Computed values

* Sc4AgPb [P-6m2, No. 187]: GGA-PBEsol density of states within about 0.2 eV of the Fermi level 1.271 states/eV per atom
* PbSi9 [I-4, No. 82]: HSE06@PBE calculated band gap 1.0 eV
* MnFe2Ni3 [Pmma, No. 51], uniaxial [001] strain of +1.5%, laterally clamped: PET-OMat-S (machine-learned potential) energy relative to the unstrained cell 1.722 meV/atom, uniaxial stress, positive in tension 3.203 GPa
* ordered LiTa0.5Nb0.5O3 [R3, No. 146], +0.75% (0001) biaxial strain: GGA-PBE strain normal to the (0001) plane -0.416 %